Calculated properties

| compound | space group | system | functional | remark | result |
|---|---|---|---|---|---|
| chalcopyrite copper gallium sulfide | I-42d, No. 122 | point defect Au_Ga, with 12.5% gold | r²SCAN | doubtful: the moment doesn't fit the electron count, so bands are partly filled on this k-mesh | net magnetic moment of the simulation cell (spin only) 0.593 μB; largest atomic spin magnetic moment 0.046 μB |
| trigonal NiMn2Sr3O9 | P-3m1, No. 164 | - | r²SCAN | - | density 5.809 g/cm³; mean nearest-neighbour distance 2.053 Å; a-axis length 5.374 Å; cell length c 6.578 Å; avg. distance from Ni to its 6 NNs 1.899 Å; avg. distance from Mn to its 6 NNs 1.900 Å |